DFT results

Compound; Space group; Case; Functional; Remark; Calculated band gap [eV]; experiment
IPW; P-6m2, no. 187; -; TPSS; -; 0.0; -
wurtzite GeSi; -; biaxial ε∥ = +2%, (0001) plane; HSE; -; 0.7; Si0.5Ge0.5 (alloy, amorphous): optical gap = 1.45 eV (film, hydrogenated a-Si,Ge:H, about 50 at.% Ge, glow discharge, Tauc plot)
NaLiBi2O6; R32; -; GGA-PBE; -; 0.6; -
GeO8Si3; P3, no. 143; -; GGA-PBEsol; -; 4.7; -
Ge2BiSbTe5; Cm; +3% biaxial strain in the (010) plane; HSE; doubtful: the k-points may have missed a band edge, or a crossing of bands; 0.3; -
O4TiV; Pnc2, no. 30; biaxial ε∥ = -3.6%, (100) plane; GGA-PBE; -; 0.0; -
Mo2TeS3; Cm; +2% uniaxial strain along [001]; PBE+D3(BJ); -; 0.5; -
C2HfSi; P3m1, no. 156; +1.5% [1-100]/[0001] shear strain; HSE06@PBE; -; 1.9; -
thallium bismuth selenide (TlBiSe2); R-3m, no. 166; -; r2SCAN+rVV10; -; 0.3; -
Ge2ZrTiO6; Pmm2; -; HSE03; -; 2.3; -
Ni3Cu3Sn2; Pm; -3% uniaxial strain along [001], other dimensions held; GGA-PBE; -; 0.0; -
FeSeTe; Pmn21, no. 31; biaxial ε∥ = +1%, (001) plane; DFT-LDA; doubtful: the gap is so narrow that the bands may be crossed or inverted; 0.1; -